Calculated properties

mBEEF predicts that Cr2TiNbN4 in Cm (remark: doubtful: it includes the strain energy of another functional's geometry) has an energy of formation of -1.06 eV/atom. PET-MAD-S 1.6 (machine-learned potential) gives Mg2Cd2S2TeSe in P4/mmm an energy of formation of -0.95 eV/atom. GGA-PBEsol predicts that RuCu2Al4 in Cmmm has an energy of formation of -0.40 eV/atom. r2SCAN+rVV10 predicts that MgZrRuRh in P-43m (remark: doubtful: it includes the strain energy of another functional's geometry) has an energy of formation of -0.59 eV/atom. DFT-LDA predicts that ordered Sn0.0625Ge0.875Si0.0625 in P3m1 has an energy of formation of 0.03 eV/atom. SCAN gives TiAlO3 in Pnma (remark: doubtful: it includes the strain energy of another functional's geometry) an energy of formation of -3.22 eV/atom. r2SCAN meta-GGA predicts that Mg2TaN3 in C2/c has an energy of formation of -1.36 eV/atom. GGA-PBEsol predicts that Y4HfAu5 in P4/mmm has an energy of formation of -0.78 eV/atom. PET-OMat-S (machine-learned potential) gives CoPt4Fe3 in I4/mmm (remark: not the ground state) an energy of formation of -0.21 eV/atom. GGA-PBEsol gives SrCoGaO6 in P312 (remark: doubtful: the run may have ended in a false, metastable or unconverged electronic or spin state) an energy of formation of -1.29 eV/atom. HSE06 hybrid DFT gives MgScRhPt in F-43m an energy of formation of -1.13 eV/atom. SevenNet-l3i5 (machine-learned potential) predicts that TaPd in P4/mmm has an energy of formation of -0.26 eV/atom.